formula, space group, system, theory, remark, result
monoclinic ZrO2, P21/c, "interstitial Fe, in the lowest form on its migration path", DFT-PBEsol, the supercell may bias an open shell's anisotropy; not checked against measurements, "minimum principal component of the elastic dipole tensor for q = 0 (positive = expansive) 1.2 eV; intermediate principal elastic dipole component, charge 0 (sign convention: positive = expansive) 6.1 eV; largest eigenvalue of the defect force-dipole tensor at charge 0 (positive when the defect expands the lattice) 12.7 eV"
alpha-Al₂O₃, R3̄c, "Mg-Ca pair (Mg_Al–Ca_Al), ground-state structure at each charge state q", DD-r²SCAN, the pair may not be bound; not checked against measurements, "P_min (q = -2, E_F at VBM), lowest principal value of the elastic dipole tensor P_ij (P > 0 for expansion) 11.8 eV; middle principal elastic dipole moment at charge -2, Fermi level at VBM (sign convention: positive expands the crystal) 38.9 eV; P_1 in the -2 charge state for E_F = E_v (elastic dipole principal values ordered P_1 ≥ P_2 ≥ P_3, positive for dilatation of the crystal) 40.9 eV"
GaSb, -, "Te-Si pair (Te_Sb–Si_Sb), ground-state structure at each charge state q", DFT-r2SCAN, not checked against measurements, "minimum principal component of the elastic dipole tensor for q = 0 (positive = expansive) -4.0 eV; intermediate principal elastic dipole component, charge 0 (sign convention: positive = expansive) -4.0 eV; largest eigenvalue of the defect force-dipole tensor at charge 0 (positive when the defect expands the lattice) -3.7 eV"
4H-SiC, -, "Sc-B pair (Sc_Si–B_Si), ground-state structure at each charge state q", DFT-HSE06, not checked against measurements, "minimum principal component of the elastic dipole tensor for q = 0 (positive = expansive) -13.5 eV; intermediate principal elastic dipole component, charge 0 (sign convention: positive = expansive) 0.7 eV; largest eigenvalue of the defect force-dipole tensor at charge 0 (positive when the defect expands the lattice) 11.1 eV"
α-BeO, -, "H-B pair (Hᵢ–B_Be), ground-state structure at each charge state q", DFT-r2SCAN, not checked against measurements, "minimum principal component of the elastic dipole tensor for q = 0 (positive = expansive) 2.7 eV; intermediate principal elastic dipole component, charge 0 (sign convention: positive = expansive) 3.7 eV; largest eigenvalue of the defect force-dipole tensor at charge 0 (positive when the defect expands the lattice) 11.6 eV"
BN, F-43m, "C on B's site next to S on N's site, in its lowest form at each charge", DFT-HSE06, not checked against measurements, "P_min (q = +1, E_F at VBM), lowest principal value of the elastic dipole tensor P_ij (P > 0 for expansion) 19.3 eV; middle principal elastic dipole moment at charge +1, Fermi level at VBM (sign convention: positive expands the crystal) 19.3 eV; P_1 in the +1 charge state for E_F = E_v (elastic dipole principal values ordered P_1 ≥ P_2 ≥ P_3, positive for dilatation of the crystal) 31.6 eV"
wurtzite GaN, P63mc, "Fe on Ga's site next to P on N's site, in its lowest form at each charge", DFT-r2SCAN, not checked against measurements, "minimum principal component of the elastic dipole tensor for q = 0 (positive = expansive) 16.4 eV; intermediate principal elastic dipole component, charge 0 (sign convention: positive = expansive) 18.4 eV; largest eigenvalue of the defect force-dipole tensor at charge 0 (positive when the defect expands the lattice) 18.4 eV"
zinc-blende AlAs, F-43m, "Si on Al's site next to a vacancy of Al, in its lowest form at each charge", DD-r²SCAN, the spin is unsure; not checked against measurements, "minimum principal component of the elastic dipole tensor for q = 0 (positive = expansive) -7.9 eV; intermediate principal elastic dipole component, charge 0 (sign convention: positive = expansive) -7.5 eV; largest eigenvalue of the defect force-dipole tensor at charge 0 (positive when the defect expands the lattice) -1.8 eV"
MgO, Fm-3m, "Be on Mg's site next to a vacancy of Mg, in the lowest form on its migration path", DFT-PBEsol, a rival form or path lies close; not checked against measurements, "P_min (q = -2, E_F at VBM), lowest principal value of the elastic dipole tensor P_ij (P > 0 for expansion) -1.2 eV; middle principal elastic dipole moment at charge -2, Fermi level at VBM (sign convention: positive expands the crystal) 0.3 eV; P_1 in the -2 charge state for E_F = E_v (elastic dipole principal values ordered P_1 ≥ P_2 ≥ P_3, positive for dilatation of the crystal) 4.8 eV"
InP, -, "Si-O pair (Si_In–O_P), ground-state structure at each charge state q", DFT-HSE06, -, "minimum principal component of the elastic dipole tensor for q = 0 (positive = expansive) -19.9 eV; intermediate principal elastic dipole component, charge 0 (sign convention: positive = expansive) -17.8 eV; largest eigenvalue of the defect force-dipole tensor at charge 0 (positive when the defect expands the lattice) -5.3 eV"
ordered Hf₀.₅Zr₀.₅O₂, Pc, "N-Ga pair (N_O–Ga_Hf), alloy with ordered site occupancies, energetically preferred defect structure taken separately for each charge", DFT-r2SCAN, the supercell may bias an open shell's anisotropy; not checked against measurements, "P_min (q = +1, E_F at VBM), lowest principal value of the elastic dipole tensor P_ij (P > 0 for expansion) 1.1 eV; middle principal elastic dipole moment at charge +1, Fermi level at VBM (sign convention: positive expands the crystal) 5.1 eV; P_1 in the +1 charge state for E_F = E_v (elastic dipole principal values ordered P_1 ≥ P_2 ≥ P_3, positive for dilatation of the crystal) 7.7 eV"
zincblende ZnS, F4̄3m, "vacancy-Ag pair (V_S–Ag_Zn), ground-state structure at each charge state q", DD-r²SCAN, not checked against measurements, "P_min (q = +1, E_F at VBM), lowest principal value of the elastic dipole tensor P_ij (P > 0 for expansion) 7.3 eV; middle principal elastic dipole moment at charge +1, Fermi level at VBM (sign convention: positive expands the crystal) 12.1 eV; P_1 in the +1 charge state for E_F = E_v (elastic dipole principal values ordered P_1 ≥ P_2 ≥ P_3, positive for dilatation of the crystal) 12.1 eV"
alpha-quartz GeO₂, -, "Y-F pair (Y_Ge–F_O), ground-state structure at each charge state q", DFT-r2SCAN, the supercell may bias an open shell's anisotropy; not checked against measurements, "P_min (q = +1, E_F at VBM), lowest principal value of the elastic dipole tensor P_ij (P > 0 for expansion) -4.8 eV; middle principal elastic dipole moment at charge +1, Fermi level at VBM (sign convention: positive expands the crystal) 2.5 eV; P_1 in the +1 charge state for E_F = E_v (elastic dipole principal values ordered P_1 ≥ P_2 ≥ P_3, positive for dilatation of the crystal) 7.6 eV"
α-quartz SiO₂, -, "P-Mg pair (P_Si–Mg_Si), ground-state structure at each charge state q", DFT-HSE06, the supercell may bias an open shell's anisotropy; not checked against measurements, "minimum principal component of the elastic dipole tensor for q = 0 (positive = expansive) -1.1 eV; intermediate principal elastic dipole component, charge 0 (sign convention: positive = expansive) 0.0 eV; largest eigenvalue of the defect force-dipole tensor at charge 0 (positive when the defect expands the lattice) 6.4 eV"
CaF2, Fm-3m, "interstitial La, in the lowest form on its migration path", DFT-HSE06, not checked against measurements, "P_min (q = +3, E_F at VBM), lowest principal value of the elastic dipole tensor P_ij (P > 0 for expansion) 21.2 eV; middle principal elastic dipole moment at charge +3, Fermi level at VBM (sign convention: positive expands the crystal) 21.2 eV; P_1 in the +3 charge state for E_F = E_v (elastic dipole principal values ordered P_1 ≥ P_2 ≥ P_3, positive for dilatation of the crystal) 23.0 eV"
AlN, -, "Ga-C pair (Ga_Al–C_N), ground-state structure at each charge state q", DFT-r2SCAN, not checked against measurements, "P_min (q = +1, E_F at VBM), lowest principal value of the elastic dipole tensor P_ij (P > 0 for expansion) 2.9 eV; middle principal elastic dipole moment at charge +1, Fermi level at VBM (sign convention: positive expands the crystal) 8.6 eV; P_1 in the +1 charge state for E_F = E_v (elastic dipole principal values ordered P_1 ≥ P_2 ≥ P_3, positive for dilatation of the crystal) 12.0 eV"
monoclinic HfO2, P21/c, "Ti on Hf's site next to a vacancy of O, in its lowest form at each charge", DFT-HSE06, not checked against measurements, "P_min (q = +2, E_F at VBM), lowest principal value of the elastic dipole tensor P_ij (P > 0 for expansion) -14.0 eV; middle principal elastic dipole moment at charge +2, Fermi level at VBM (sign convention: positive expands the crystal) -4.1 eV; P_1 in the +2 charge state for E_F = E_v (elastic dipole principal values ordered P_1 ≥ P_2 ≥ P_3, positive for dilatation of the crystal) 0.2 eV"
diamond cubic Si, Fd-3m, "Au on Si's site next to interstitial Cr, in its lowest form at each charge", DFT-r2SCAN, -, "minimum principal component of the elastic dipole tensor for q = 0 (positive = expansive) 2.0 eV; intermediate principal elastic dipole component, charge 0 (sign convention: positive = expansive) 2.0 eV; largest eigenvalue of the defect force-dipole tensor at charge 0 (positive when the defect expands the lattice) 11.6 eV"
ZnO, -, "Li-Ag pair (Li_Zn–Ag_Zn), ground-state structure at each charge state q", DFT-HSE06, not checked against measurements, "P_min (q = -1, E_F at VBM), lowest principal value of the elastic dipole tensor P_ij (P > 0 for expansion) 0.0 eV; middle principal elastic dipole moment at charge -1, Fermi level at VBM (sign convention: positive expands the crystal) 2.2 eV; P_1 in the -1 charge state for E_F = E_v (elastic dipole principal values ordered P_1 ≥ P_2 ≥ P_3, positive for dilatation of the crystal) 5.2 eV"
bixbyite In₂O₃, Ia3̄, "Zr-Mg pair (Zr_In–Mg_In), ground-state structure at each charge state q", HSEsol, the supercell may bias an open shell's anisotropy; not checked against measurements, "P_min (q = +1, E_F at VBM), lowest principal value of the elastic dipole tensor P_ij (P > 0 for expansion) -6.8 eV; middle principal elastic dipole moment at charge +1, Fermi level at VBM (sign convention: positive expands the crystal) -4.7 eV; P_1 in the +1 charge state for E_F = E_v (elastic dipole principal values ordered P_1 ≥ P_2 ≥ P_3, positive for dilatation of the crystal) -1.8 eV"
zircon (ZrSiO₄), -, "N-La pair (N_O–La_Zr), ground-state structure at each charge state q", DD-r²SCAN, the spin is unsure; the supercell may bias an open shell's anisotropy; not checked against measurements, "minimum principal component of the elastic dipole tensor for q = 0 (positive = expansive) 26.3 eV; intermediate principal elastic dipole component, charge 0 (sign convention: positive = expansive) 28.8 eV; largest eigenvalue of the defect force-dipole tensor at charge 0 (positive when the defect expands the lattice) 33.7 eV"
cubic Y₂O₃, Ia3̄, "P interstitial, in the lowest-energy configuration along its migration path", DFT-HSE06, a rival form or path lies close; not checked against measurements, "P_min (q = -1, E_F at VBM), lowest principal value of the elastic dipole tensor P_ij (P > 0 for expansion) 3.8 eV; middle principal elastic dipole moment at charge -1, Fermi level at VBM (sign convention: positive expands the crystal) 13.9 eV; P_1 in the -1 charge state for E_F = E_v (elastic dipole principal values ordered P_1 ≥ P_2 ≥ P_3, positive for dilatation of the crystal) 29.8 eV"
zincblende Si₀.₅Ge₀.₅, -, "substitutional Re impurity at the Si site, alloy with ordered site occupancies, energetically preferred defect structure taken separately for each charge", DD-r²SCAN, not checked against measurements, "minimum principal component of the elastic dipole tensor for q = 0 (positive = expansive) 1.4 eV; intermediate principal elastic dipole component, charge 0 (sign convention: positive = expansive) 1.4 eV; largest eigenvalue of the defect force-dipole tensor at charge 0 (positive when the defect expands the lattice) 2.8 eV"
Si₂N₂O, Cmc2₁, "P-B pair (P_Si–B_Si), ground-state structure at each charge state q", DD-r²SCAN, the supercell may bias an open shell's anisotropy; not checked against measurements, "P_min (q = +1, E_F at VBM), lowest principal value of the elastic dipole tensor P_ij (P > 0 for expansion) -20.3 eV; middle principal elastic dipole moment at charge +1, Fermi level at VBM (sign convention: positive expands the crystal) -14.7 eV; P_1 in the +1 charge state for E_F = E_v (elastic dipole principal values ordered P_1 ≥ P_2 ≥ P_3, positive for dilatation of the crystal) -12.6 eV"